Calculated properties

## (2×1) Si(100) with H on every dimer atom, one each, etch step H2O2(g) → H2O (near the surface, with no covalent bond to it) + O (on its neighbour Si and a further Si), with the surface's Si-Si parted (the first reaction of H2O2 near the Si-Si back bond of (*Ge)(*Si)(*SiH)SiH; Ge in place of one of the site's Si neighbours), 1.18 nm² slab cell
transition-state theory on HSE06-D3(BJ)//r2SCAN+rVV10 results
remark: r2SCAN+rVV10 missed its lab check on barriers; another bond may react more easily
log10 of the reaction rate per free site (s⁻¹) from the gas at 1 Torr and 25 °C: -13.6
log10 of the reaction rate per free site (s⁻¹) from the gas at 1 Torr and 250 °C: -6.8
log10 of the reaction rate per free site (s⁻¹) from the gas at 1 Torr and 600 °C: -2.9
log10 k (k in s⁻¹) at 25 °C, starting from the adsorbed state: -7.3
log10 k (k in s⁻¹) at 250 °C, starting from the adsorbed state: 0.9